We ran r2SCAN with semicore states on the 12 Zn atoms in amorphous InGaZnO_x (In/Ga/Zn molar ratio 4/1/1) (defect-free, quenched sample 6) (remark: such values missed their lab check; a learned potential made the glass) and found that its ⁶⁷Zn C_Q magnitude averaged over all sites is 20.7 MHz, its mean abs(C_Q) of ⁶⁷Zn (9 sites, Zn–O CN = 4) is 21.9 MHz and its mean abs(C_Q) of ⁶⁷Zn (3 sites, Zn–O CN = 5) is 17.1 MHz.
When the 42 Zn atoms in amorphous InGaZnO_x (In/Ga/Zn molar ratio 1/3/6) (defect-free, quenched sample 8) is calculated with LAK on r2SCAN geometries (remark: such values missed their lab check; a learned potential made the glass), the ⁶⁷Zn C_Q magnitude averaged over all sites is 24.0 MHz, the mean abs(C_Q) of ⁶⁷Zn (3 sites, Zn–O CN = 3) is 54.5 MHz, the mean abs(C_Q) of ⁶⁷Zn (36 sites, Zn–O CN = 4) is 21.7 MHz and the mean abs(C_Q) of ⁶⁷Zn (3 sites, Zn–O CN = 5) is 21.2 MHz.
We ran r2SCAN with semicore states on the 60 Zn atoms in amorphous In-Zn-O with In:Zn = 1:5 (defect-free, quenched sample 5) (remark: such values missed their lab check; a learned potential made the glass) and found that its ⁶⁷Zn C_Q magnitude averaged over all sites is 19.6 MHz, its mean abs(C_Q) of ⁶⁷Zn (52 sites, Zn–O CN = 4) is 20.5 MHz and its mean abs(C_Q) of ⁶⁷Zn (8 sites, Zn–O CN = 5) is 14.0 MHz.
When the 60 Zn atoms in amorphous Ga-Zn-O with Ga:Zn = 1:5 (defect-free, quenched sample 5) is calculated with r2SCAN with semicore states (remark: such values missed their lab check; a learned potential made the glass), the ⁶⁷Zn C_Q magnitude averaged over all sites is 24.0 MHz, the mean abs(C_Q) of ⁶⁷Zn (52 sites, Zn–O CN = 4) is 23.5 MHz and the mean abs(C_Q) of ⁶⁷Zn (6 sites, Zn–O CN = 5) is 19.5 MHz.
When amorphous InGaZnO_x (In/Ga/Zn molar ratio 5/1/6) (defect-free) is calculated with LAK on r2SCAN geometries (remark: such values missed their lab check; a learned potential made the glass), the maximum mean magnitude of the ⁶⁷Zn nuclear quadrupole coupling constant C_Q over 7 quenched samples is 22.2 MHz, the 1σ of the mean absolute ⁶⁷Zn C_Q over 7 quenched samples is 0.6 MHz, the mean size of the quadrupole coupling C_Q of ⁷¹Ga, mean over 7 quenched samples is 16.5 MHz, the gallium-71 mean absolute C_Q (min of 7 quenched samples) is 12.6 MHz, the mean size of the quadrupole coupling C_Q of ⁷¹Ga, highest of 7 quenched samples is 18.6 MHz and the 1σ sample-to-sample spread in the mean absolute ⁷¹Ga quadrupolar coupling constant C_Q across 7 quenched samples is 2.1 MHz.